Calculated properties

Crystal, Space group, System, Functional, Result, measured
Hf₂TiN₂(001), C2/m, 22.5 Å thin film, MS1, density of states N(E) averaged over approximately EF ± 0.2 eV 0.451 states/eV per atom, -
Sc₃Zr₃MnBi₂, P6̄2m, -, DFT (r2SCAN), enthalpy of formation -0.43 eV atom⁻¹, -
Y2ZrP3, I4/mmm, "(100) surface, 9.7 Å film", hybrid DFT (HSE06), theoretical bandgap 0.00 eV, -
Hf₄PdCu, Cmmm, "neutral copper vacancy, 36 atoms/cell", DFT (r2SCAN), density of states N(E) averaged over approximately EF ± 0.4 eV 0.635 states/eV per atom, -
CsPb₂F₅, I4/mmm, "neutral oxygen at an interstitial site, relative to the pure elements, supercell of 32 atoms", DFT-PBEsol, ΔEf 1.16 eV, -
Pd₃Au₃Ga₂, P6̄2m, -, hybrid DFT (HSE06), density of states N(E) averaged over approximately EF ± 0.2 eV 0.382 states/eV per atom, -
HfPtAl, P31m, "neutral platinum-on-aluminum antisite defect, 27 atoms/cell", SCAN+rVV10, density of states N(E) averaged over approximately EF ± 0.4 eV 0.466 states/eV per atom, -
ordered W₀.₆Mo₀.₄S₁.₂Se₀.₈, Cm, "two-dimensional crystal, 1-layer-thick film", rev-vdW-DF2, E_vac − E_CBM 4.10 eV, -
ordered Ge₀.₈Si₀.₂(001), I4₁/amd, 14.0 Å layer with hydrogen surface passivation, HISS, theoretical bandgap 1.83 eV, "bulk Ge0.8Si0.2 (alloy, Fd-3m): band gap 0.86 eV (single crystal)"
Sr3Pd8Au, C2/m, "neutral Au interstitial, 36-atom cell", DFT (r2SCAN), maximum atomic displacement in the host lattice 3.512 Å, -
Mo2Ir3Rh3, P-6m2, "neutral Mo-on-Ir antisite, 24-atom cell, from the pure elements", PET-OMAD-S (machine-learned potential), ΔEf 0.34 eV, -
CePtIn, P6̄2m, -, MACE-MPA-0 (machine-learned potential), average volume per atom 23.0 Å3/atom, -